Computed values

Compound; Symmetry; Method; Result
MgCuAl; Amm2; DFT (r2SCAN); "nearest-neighbour Cu–Al distance 2.51 Å; nearest-neighbour Mg–Cu distance 2.84 Å"
Ni₂Ta₉Se₆; P6̄2m; DFT (r2SCAN); "unscreened free-carrier plasma energy ħω_p 1.37 eV; smallest principal Drude plasma energy ħω_p 0.58 eV; lowest plasmon energy 20.73 eV; solar-weighted absorptance of an optically thick sample 51 %; visible light transmittance of a 10 nm film 30 %; spectral width of the hyperbolic regime 0.00 eV"